DFT results

Calculations on La<sub>2</sub>NiCu<sub>3</sub> in Imm2 with DFT (r2SCAN) yield a shear modulus of 13 GPa and a Young's modulus of 37 GPa.